Calculated properties

Q: What does r2SCAN+rVV10 give for Y₃SbSe (Pnma, #62)?
A: The field gradient Vzz (Sb) is -11.1 ×10²¹ V/m², the field gradient's asymmetry (Sb) is 0.72, the quadrupole coupling size (Sb) is 146 MHz, the highest NQR line (Sb) is 40.4 MHz, the field gradient Vzz (Se) is -2.65 ×10²¹ V/m² and the field gradient's asymmetry (Se) is 0.83.

Q: What does DFT-r2SCAN give for Sc₄Ag₃Sn intermetallic (P4/mmm, #123)?
A: The electrons per atom (filled shells, Sc 3d) is 1.9, the band centre from the Fermi level (filled shells, Sc 3d) is -1.86 eV, the electrons per atom (filled shells, Ag 4d) is 9.7, the band centre from the Fermi level (filled shells, Ag 4d) is -5.35 eV, the electrons per atom (filled shells, Sn 5s) is 1.5 and the band centre from the Fermi level (filled shells, Sn 5s) is -7.99 eV.

Task: estimate the r2SCAN+rVV10 result for La₈SiAs₃Te₄ (R3̄m, #166).
Answer: energy of formation -1.78 eV/atom

Task: estimate the DFT-r2SCAN result for Ti3VN4 (Cmmm).
Answer: states at the Fermi level per eV per atom of its element (Ti 3d) 0.52, states at the Fermi level per eV per atom of its element (V 3d) 0.55 and states at the Fermi level per eV per atom of its element (N 2p) 0.099

Task: estimate the DFT-r2SCAN result for RuZn₃ intermetallic (Pm3̄m, #221).
Answer: mean Bader charge (Ru) -0.51 e and mean Bader charge (Zn) 0.17 e

Q: What does DFT-r2SCAN give for barium palladium gallium arsenide (Ba₂Pd₆GaAs) (R3̄m, #166)?
A: The resistivity times mean free path along worst axis is 218 ×10⁻¹⁶ Ω m².

Task: estimate the r2SCAN+rVV10 result for calcium lanthanum selenide (Ca₂LaSe₃) (Immm, #71).
Answer: wavelength (dip in reflectance) 580 nm and reflectance (dip in reflectance) 7 %

Q: What does DFT-r2SCAN give for Pd₅Sb₂Se₂ (C2/m, #12)?
A: The states at Fermi level with spin-orbit coupling is 0.43 per eV per atom.

Task: estimate the r2SCAN+rVV10 result for CaPdSb2 (Cmcm).
Answer: permittivity at 633 nm (ε1) -0.95 and permittivity at 633 nm (ε2) 12

Q: What does r2SCAN shifted to the HSE06 gap give for RaCoCm₂S₅ (I4/mcm, #140)?
A: The refractive index at long wavelengths is 2.57, the electronic permittivity is 6.61, the refractive index at 589 nm is 2.84, the birefringence at long wavelengths is 0.052, the birefringence at 589 nm is 0.216 and the onset of direct absorption at 1 per μm is 2.27 eV.

Q: What does DFT-r2SCAN give for LiPdAlF6 (P-31c)?
A: The shear modulus is 43.0 GPa, the Young's modulus is 111 GPa, the Poisson ratio is 0.30, the density is 4.32 g/cm³, the hydrostatic bulk modulus is 90.6 GPa and the universal anisotropy index is 1.1.

Q: What does DFT-r2SCAN give for Mg₃Pd₂Au intermetallic (P4/mmm, #123)?
A: The bulk modulus is 100 GPa.

Task: estimate the DFT-r2SCAN result for ThRu3B2 (P6/mmm).
Answer: mean Bader basin volume (Th) 19.2 Å³, mean Bader basin volume (Ru) 15.2 Å³ and mean Bader basin volume (B) 8.1 Å³

Q: What does DFT-r2SCAN give for scandium cobalt ruthenium boride (Sc₂CoRu₅B₂) (P4/mbm, #127)?
A: The net moment is 0.00 μB/atom.

Q: What does r2SCAN+U give for Cu₃Mo₂O₈(OH)₂ (P1̄, #2)?
A: The net moment is 0.18 μB/atom.

Q: What does r2SCAN+rVV10 give for sodium neodymium dysprosium telluride (Na₃Nd₂DyTe₆) (C2/m, #12)?
A: The nearest neighbours (Dy–Te) is 3.09 Å, the nearest neighbours (Nd–Te) is 3.16 Å and the nearest neighbours (Na–Te) is 3.20 Å.

Q: What does DFT-r2SCAN give for SrPt₂Ga₂ intermetallic (I4/mmm, #139)?
A: The interband ε2 (3 eV) is 6.4 and the interband ε2 (5 eV) is 5.3.

Q: What does DFT-r2SCAN give for strontium gold silicide (SrAu₂Si₂) (I4/mmm, #139)?
A: The states at Fermi level with spin-orbit coupling is 0.42 per eV per atom.

Q: What does DFT-r2SCAN give for CaNiGeSi₂ (I4mm, #107)?
A: The plasma frequency is 4.50 eV, the rms Fermi velocity is 6.87 ×10⁵ m/s, the resistivity times mean free path is 17.5 ×10⁻¹⁶ Ω m², the lowest plasma frequency is 3.75 eV, the highest plasma frequency is 4.83 eV and the resistivity times mean free path along best axis is 16.2 ×10⁻¹⁶ Ω m².

Task: estimate the r2SCAN+rVV10 result for sodium calcium plutonium selenide (Na₂CaPuSe₄) (P2/m, #10).
Answer: electron density of states mass 14 m_e, effective density of conduction states at 300 K 1.4e+21 per cm³, distance to the next conduction band of its spin 0.02 eV, hole mass 3.2 m_e, hole density of states mass 3.4 m_e and effective density of valence states at 300 K 1.6e+20 per cm³

Task: estimate the DFT-r2SCAN result for CaMg2Au4 (I4/mmm).
Answer: electrons per atom (filled shells, Au 5d) 9.8 and band centre from the Fermi level (filled shells, Au 5d) -4.80 eV

Task: estimate the r2SCAN+rVV10 result for KLiRuCl6 (P-31c).
Answer: mean spins with what they induce (Ru) 2 μB

Task: estimate the r2SCAN + spin-orbit coupling result for cesium potassium rhenium oxide (CsKRe₂O₈) (R3̄m, #166).
Answer: valence spin splitting 0.00 meV, valence spin splitting coefficient α 0.00 eV Å, conduction spin splitting 0.00 meV and conduction spin splitting coefficient α 0.00 eV Å

Q: What does DFT-HSE06 give for TlAcI (R-3m)?
A: The calculated least direct gap is 0.78 eV, the calculated band gap with spin-orbit coupling is 0.47 eV and the calculated least direct gap with spin-orbit coupling is 0.58 eV.